First-principles data

compound	symmetry	case	functional	remark	result
Ba<sub>2</sub>CuO<sub>3</sub>	Immm	Sc<sub>Cu</sub>, 1 in every 5 substituted	r2SCAN-L	doubtful: a missing or small moment may come from starting with too little spin, or none	density of states within about 0.4 eV of the Fermi level 0.159 states/eV per atom
MnPdS<sub>2</sub>	R-3m	(11-20) slab, 6.2-Å-thick slab	HSE06	-	work function 5.2 eV